Simulation summary

- hydroxylated m-HfO2(001) slab with 7.6 bridge-bonded OH per nm² of surface, As atom (bonded to 3 H, and to Hf of the surface) of intact adsorbed AsH3, coverage = 0.95/nm2: PBEsol ΔSCF on r2SCAN+rVV10 geometries (remark: its lab check passed, but had no case like this; its calibration, in a metal, may not carry over) E_B(As 3d5/2) (adsorbate-free surface E_vac = 0, calibrated to one experimental line) 48.02 eV
- exit-channel complex of the gas-phase PtCl2(CO)2 + In(CH3)3 → Pt(CH3)Cl(CO)2 + In(CH3)2Cl ligand exchange, spin-zero state: PBE0-D3(BJ)//ωB97X-D3(BJ) (remark: not checked against measurements) enthalpy change from the free reactants at 298 K -159.2 kJ/mol
- oxygen vacancy (V_O) in the vicinity of the GeO2/Ge(111) interface, layer: amorphous GeO2, distance from interface 1: 3.0 Å, bonded atoms: 2 Ge: r2SCAN meta-GGA (remark: one site in one model; shallow levels aren't counted) thermodynamically stable charge state across the entire band gap of Ge 0.00 e
- bare (111)-oriented platinum surface, O atom (bonded to C, and to Pt of the surface) of intact adsorbed acetic acid, coverage = 0.94/nm2: PBEsol ΔSCF on r2SCAN+rVV10 geometries O 1s BE (vs. E_F, one-point calibration to experiment) 531.85 eV
- (Ca, Nb) co-doped monoclinic HfO2 (P21/c) with 6.25% Ca and 12.5% Nb on the cation sites, 0 GPa, Hf26Nb4Ca2O64 quasirandom supercell, single configuration: HSE06 hybrid DFT (remark: not checked against measurements) computed bandgap energy (counting any defect levels) 4.60 eV
- gallium(III) antimonide (GaSb) in F-43m, cubic, (111)[11-2] shear with a fixed superimposed hydrostatic pressure of 8 GPa, other stresses relaxed to their hydrostatic values, stress and strain in excess of the hydrostatic preload: r2SCAN meta-GGA (remark: not checked against measurements) ideal shear strength τ_max (first peak of true stress vs. strain) 3.23 GPa, engineering shear strain γ_m corresponding to the stress maximum 21 %
- a-InGaZnO (In:Ga:Zn = 2:1:3), Zn atom (with a share of the trapped electrons; neighbours O at 2.00, 2.02 and 2.09 Å; nearest metal In at 2.70 Å; 4.98 Å from the defect) at interstitial H (charge -1; as a hydroxyl; nearest metals Zn at 2.5 Å, Zn at 2.5 Å, In at 2.7 Å, Ga at 2.7 Å and Zn at 3.2 Å): LAK ΔSCF on r2SCAN geometries (remark: not checked against measurements; a learned potential made the glass; it may ionize in a larger cell; metals trap two of the electrons, and in HSE06 such forms are almost never as stable as charge +1; without the cell's charged background, about 0.2 eV higher per unit of positive charge) ΔBE(Zn 2p) relative to the Zn mean in the defect-free film -0.45 eV
- low-cristobalite SiO2(101) (single-silanol coverage: 4.9 nm⁻²), band of the O-H stretch of hydrogen-bonded OH bonded to Si (one mode per cell) at the reacting site before the step O-MoCl4* + H2O → O-MoCl3(OH)* + HCl (earlier: MoCl5 binds at O-H and loses Cl as HCl), cell covering 1.6 square nanometres: r2SCAN+rVV10 (remark: such values missed their lab check in r2SCAN+rVV10) harmonic frequency 3636 cm-1, harmonic frequency of the deuterated isotopologue (D replacing H) 2650 cm-1